Computed values

(111) face of bare copper, ordered monolayer of the phosphonic acid C10H6F17O3P (R-PO(OH)2 → RPO3* + H2, R = 1H,1H,2H,2H-perfluorodecyl), 2.6 molecules per nm², 1 per cell by optB88-vdW on rev-vdW-DF2 geometries (remark: not checked against measurements; noisy by about 0.05 eV) -> φ (uncoated substrate) 5.09 eV
(110) face of bare molybdenum, ordered monolayer of the thiol C2H6S (R-SH → RS* + ½ H2, R = ethyl), 4.77 molecules per nm², 1 per cell by optB88-vdW on rev-vdW-DF2 geometries (remark: not checked against measurements; noisy by about 0.05 eV) -> φ (uncoated substrate) 4.85 eV
(110) face of bare tungsten, ordered monolayer of the thiol C8H18S (R-SH → RS* + ½ H2, R = octyl), 4.04 molecules per nm², 2 per cell by optB88-vdW on rev-vdW-DF2 geometries (remark: not checked against measurements; noisy by about 0.05 eV) -> φ (uncoated substrate) 5.07 eV
bare Ag(111), ordered monolayer of the thiol C18H38S (R-SH → RS* + ½ H2, R = octadecyl), 4.63 molecules per nm², 1 per cell by BEEF-vdW on rev-vdW-DF2 geometries (remark: not checked against measurements) -> φ (uncoated substrate) 4.65 eV
(111) face of bare gold, ordered monolayer of the thiol C11H25NS (R-SH → RS* + ½ H2, R = 11-aminoundecyl), 5.49 molecules per nm², 2 per cell by r2SCAN+rVV10 on rev-vdW-DF2 geometries (remark: not checked against measurements; without the herringbone reconstruction) -> φ (uncoated substrate) 5.28 eV
bare TiN(100) surface, ordered monolayer of the thiol C2H6S (R-SH → RS* + ½ H2, R = ethyl), 4.48 molecules per nm², 2 per cell by optB88-vdW on rev-vdW-DF2 geometries (remark: not checked against measurements; noisy by about 0.05 eV) -> φ (uncoated substrate) 3.19 eV
(110) face of bare tantalum, ordered monolayer of the carboxylic acid C5H10O2 (R-COOH → RCOO* + ½ H2, R = butyl), 4.35 molecules per nm², 1 per cell by optB88-vdW on rev-vdW-DF2 geometries (remark: not checked against measurements; noisy by about 0.05 eV) -> φ (uncoated substrate) 4.99 eV
(0001) face of bare ruthenium, ordered monolayer of the phosphonic acid C4H11O3P (R-PO(OH)2 → RPO3H* + ½ H2, R = butyl), 3.17 molecules per nm², 1 per cell by optB88-vdW on rev-vdW-DF2 geometries (remark: not checked against measurements; noisy by about 0.05 eV) -> φ (uncoated substrate) 5.32 eV
(0001) face of bare cobalt, ordered monolayer of the thiol C4H10S (R-SH → RS* + ½ H2, R = butyl), 3.81 molecules per nm², 1 per cell by optB88-vdW on rev-vdW-DF2 geometries (remark: not checked against measurements; noisy by about 0.05 eV) -> φ (uncoated substrate) 5.23 eV